DFT results

According to HSE06 hybrid DFT, a neutral iridium vacancy ($\mathrm{V_{Ir}}$) (site 4 of 5) in Hf$_3$Ir$_{12}$Sc (P4/mmm) (32-atom supercell) has a DOS within ~0.4 eV of E$_F$ of 0.585 states/eV per atom.
According to HSE06 hybrid DFT, a neutral palladium vacancy ($\mathrm{V_{Pd}}$) in AgPdSr$_2$ (P2$_1$/m) (32-atom supercell) has a DOS within ~0.4 eV of E$_F$ of 0.432 states/eV per atom.
At the r2SCAN meta-GGA level, Mo substituting for Ta in TaIr2Cu (P4/mmm) (1 in 8) shows a DOS within ~0.4 eV of E$_F$ of 0.385 states/eV per atom.
At the HSE06 hybrid DFT level, In$_3$Pt$_7$ (P$\bar{1}$) shows a DOS within ~0.4 eV of E$_F$ of 0.385 states/eV per atom.
According to BLYP, MoTa$_2$Zn$_2$ (P4/mbm) has a DOS within ~0.4 eV of E$_F$ of 0.665 states/eV per atom.
At the r2SCAN+SOC level, Sc3RuAl2 (P4/mmm) shows a DOS within ~0.4 eV of E$_F$ of 0.358 states/eV per atom.
At the HSE12 level, sulfur replacing tellurium ($\mathrm{S_{Te}}$) (site 1 of 3) in Sc$_4$SiTe$_3$ (P2/c) (1-in-12 replacement) shows a DOS within ~0.4 eV of E$_F$ of 0.323 states/eV per atom.
According to r2SCAN+SOC, rhodium replacing palladium ($\mathrm{Rh_{Pd}}$) (site 1 of 7) in AsPd$_{14}$Zn (Amm2) (1-in-28 replacement) has a DOS within ~0.4 eV of E$_F$ of 1.078 states/eV per atom.